crystal  case  method  remark  log10 of the forward Arrhenius prefactor in s⁻¹ at 250 °C  log10(kf/s⁻¹) at 250 °C
amorphous InGaZnO4 with 6.9 OH/nm²  reaction C4H9S* → C4H8 + S* + H* at a full inhibitor layer of butanethiol (bound by BuSH + OH* → C4H9S* + H2O; 5.2 per nm²), 1.16 nm² cell  transition-state theory on r2SCAN+rVV10  this method missed its lab check on layers' densities and losses; one patch of a glass that a learned potential made; other bonds change too; the slab has a lower form; with estimated vibrations  12.9  -4.9
amorphous HfO2 with 6.7 OH per nm²  reaction C6H13S* → C6H12 + S* + H* at a full inhibitor layer of hexanethiol (bound by HexSH + OH* → C6H13S* + H2O; 4.2 per nm²), 1.19 nm² cell  transition-state theory on r2SCAN+rVV10  this method missed its lab check on layers' densities and losses; one patch of a glass that a learned potential made; with estimated vibrations  12.9  -6.6